DFT results

Cu3Ni2 in #166, uniaxial [0001] strain of +3% / DFT-r2SCAN / D(E) averaged from about 0.2 eV below to about 0.2 eV above E_F: 0.617 states/eV per atom / spin polarization near the Fermi level: -37.03 %
InBa2SbO6 in #123 / DFT-PBEsol / bulk elastic modulus: 134 GPa
NaCl-type NbC / DFT (LDA) / enthalpy of formation: -0.66 eV/atom; vs experimental value: formation enthalpy = -0.729 eV/atom (cubic)
Ag3Cu2NiSn2 in Pmm2, -0.5% biaxial strain in the (010) plane / DFT (LDA) / computed bandgap energy: 0.00 eV
Ni7IrGe2Si6 in #6, +3% biaxial strain in (001), no Poisson relaxation / r²SCAN+rVV10 / D(E) averaged from about 0.4 eV below to about 0.4 eV above E_F: 0.297 states/eV per atom
Al3GaIn2S9, free-standing 2D crystal / HSEsol / computed bandgap energy: 2.51 eV
ScInPI in #99, at 4.5 gigapascals / optB88-vdW / D(E) averaged from about 0.2 eV below to about 0.2 eV above E_F: 0.271 states/eV per atom / average electron speed at the Fermi level: 3.819 10⁵ m/s
SiGe in Pmma, -1% biaxial strain in the (010) plane / Tersoff (force field) / atomic volume: 21.0 Å³/atom